DFT results

crystal & system & theory & remark & result \\
\hline
clean Si(001)-(2×1) with a single subsurface C dopant atom just under the site & reaction Si2H6(g) → Si2H5* + H* (dissociative adsorption) at the two atoms of one dimer (bare Si and bare Si), 2.36 nm² cell & r²SCAN+rVV10 & - & length of the newly formed Si-Si bond in the product 2.35 Å; d_H-Si (new bond, final state) 1.49 Å \\
Si(110):Cl & reaction SiCl2(g) + Cl* → SiCl3* (insertion in a surface bond) at a surface Si atom, 1.25 nm² cell & r²SCAN+rVV10 & includes the strain of a crowded layer & length of the newly formed Si-Si bond in the product 2.56 Å; d_Si-Cl (new bond, final state) 2.04 Å \\
otherwise H-covered Si0.75Ge0.25(001)-2×1 & reaction SiHCl3(g) → SiHCl2* + Cl* (dissociative adsorption) at the two atoms of one dimer (bare Si and bare Si), 2.41 nm² cell & r²SCAN+rVV10 & one random arrangement of the alloy & length of the newly formed Si-Si bond in the product 2.33 Å; d_Cl-Si (new bond, final state) 2.08 Å \\
Si(001) 2×1 surface, H-terminated away from the reaction site, with one P atom immediately beneath the site & reaction SiHCl3(g) → SiHCl2* + Cl* (dissociative adsorption) at the two atoms of one dimer (bare Si and bare Si), 2.36 nm² cell & r²SCAN+rVV10 & - & length of the newly formed Si-Si bond in the product 2.34 Å; d_Cl-Si (new bond, final state) 2.08 Å \\
otherwise H-covered Si(001)-2×1, with one As atom just under the site & reaction SiH2Cl2(g) → SiH2Cl* + Cl* (dissociative adsorption) at the two atoms of one dimer (bare Si and bare Si), 2.36 nm² cell & r²SCAN+rVV10 & - & length of the newly formed Si-Si bond in the product 2.34 Å; d_Cl-Si (new bond, final state) 2.09 Å \\
Si(001) 2×1 surface, H-terminated away from the reaction site, with one Ga atom immediately beneath the site & reaction Si2H6(g) → SiH3* + SiH3* (dissociative adsorption) at the two atoms of one dimer (bare Si and bare Si), 2.36 nm² cell & r²SCAN+rVV10 & - & newly formed Si–Si bond length in the product (shorter of two) 2.34 Å; maximum length of the two newly formed Si-Si bonds in the product state 2.34 Å \\
clean Si(001)-(2×1) with a single subsurface Sn dopant atom just under the site & reaction SiH4(g) → SiH3* + H* (dissociative adsorption) at the two atoms of one dimer (bare Si and bare Si), 2.36 nm² cell & r²SCAN+rVV10 & - & length of the newly formed Si-Si bond in the product 2.34 Å; d_H-Si (new bond, final state) 1.49 Å \\
H-terminated Si0.5Ge0.5(001)-(2×1) apart from the reaction site, pseudomorphically strained to Si (−2.0%) & reaction SiHCl3(g) → SiHCl2* + Cl* (dissociative adsorption) at the two atoms of one dimer (bare Si and bare Si), 2.36 nm² cell & r²SCAN+rVV10 & one random arrangement of the alloy & length of the newly formed Si-Si bond in the product 2.34 Å; d_Cl-Si (new bond, final state) 2.08 Å \\
clean Si0.25Ge0.75(001)-(2×1) surface, pseudomorphically strained to Si (−3.0% strain) & reaction SiH3CH3(g) → SiH2CH3* + H* (dissociative adsorption) at the two atoms of one dimer (bare Si and bare Si), 2.36 nm² cell & r²SCAN+rVV10 & one random arrangement of the alloy & length of the newly formed Si-Si bond in the product 2.34 Å; d_H-Si (new bond, final state) 1.49 Å \\